Calculated properties

At the rev-vdW-DF2 level, the (0001) surface of TiRh3 (space group P63/mmc) (10.8 Å film) (remark: doubtful: it includes the strain energy of another functional's geometry) shows a surface energy of 2.4 J/m².